Formula & Symmetry & Case & Theory & Remark & Result \\
\hline
monoclinic Ta3GeAs5 & C2, no. 5 & - & PET-OMat-S (machine-learned potential) & - & volume 16.9 Å³/atom \\
Sr2CAs2BrI & Cm & - & DFT (r2SCAN) & - & formation energy -1.03 eV/atom \\
orthorhombic Ca3MgO4 & Cmmm, no. 65 & -0.8% uniaxial strain along [001] & DFT (r2SCAN) & without LO-TO splitting & highest zone-center phonon 539 cm-1 \\
rhombohedral Mo2TiTe6 & R-3, no. 148 & - & r2SCAN+rVV10 & - & lowest optical phonon at the zone centre (negative if imaginary) -29.17 cm⁻¹ \\
rhombohedral PdPt2Pb2 & R-3m, no. 166 & - & DFT-PBEsol & - & volume 20.7 Å³/atom \\
MgAgAs-type TiPtGe & - & +1.5% biaxial strain in the (110) plane & DFT (r2SCAN) & - & calculated smallest direct gap 1.835 eV \\
hexagonal Cs2AgAuTe2 & P-6m2, no. 187 & +1% uniaxial strain along [0001], other dimensions held & BEEF-vdW & - & energy relative to the unstrained cell 0.294 meV/atom; uniaxial stress, positive in tension 0.271 GPa \\
rhombohedral Sn3Ge4 & R-3m, no. 166 & - & BEEF-vdW & - & density of states within about 0.4 eV of the Fermi level 0.074 states/eV per atom \\
tetragonal NaCuC2 & P4/mmm, no. 123 & - & hybrid DFT (HSE06) & - & calculated band gap 2.20 eV \\
monoclinic GaSn2 & C2/m, no. 12 & - & HISS & - & density of states within about 0.2 eV of the Fermi level 0.416 states/eV per atom; mean Fermi velocity 12.48 10⁵ m/s \\
tetragonal Y3Au2Ge & P4/mmm, no. 123 & - & hybrid DFT (HSE06) & doubtful: it includes the strain energy of another functional's geometry & formation energy -0.83 eV/atom \\
rhombohedral Ir4Co & R-3m, no. 166 & - & AM05 & - & density of states within about 0.2 eV of the Fermi level 1.037 states/eV per atom; spin polarisation near the Fermi level -12.20 %; largest spin moment on one atom 1.554 μB \\
monoclinic ordered In2Si1.5Ge0.5O7 & Pm, no. 6 & - & DFT (LDA) & doubtful: it includes the strain energy of another functional's geometry & formation energy -2.29 eV/atom \\
monoclinic ordered Cd0.75Zn0.25Se0.75Te0.25 & Cm, no. 8 & at 4.5 GPa & PET-OMAD-S (machine-learned potential) & - & lowest optical phonon at the zone centre (negative if imaginary) 12.97 cm⁻¹ \\
In4PAsSb2 & Pmm2 & at 1.5 GPa & hybrid DFT (HSE06) & - & volume 30.1 Å³/atom \\
cubic Ca3Sn & Pm-3m, no. 221 & - & PBEsol+D3(BJ) & doubtful & mean Fermi velocity 2.082 10⁵ m/s \\